Simulation summary

1. a free-standing (100) film of 6 cation layers cut from polar orthorhombic (Pca21) ZrO2, polar axis c, 1×2 cell, bare, doped with 2 Ga for Zr and 1 O vacancy per 51 Å² cell, dopants in the middle layers: PBEsol on r2SCAN+rVV10 geometries (remark: not checked against measurements; the doped film is only metastable) solution energy per Ga, taking up β-Ga$_2$O$_3$ and giving off monoclinic ZrO$_2$ 0.927 eV per Ga, abs. change in face-to-face E$_{vac}$ offset (doped vs. undoped) 0.62 eV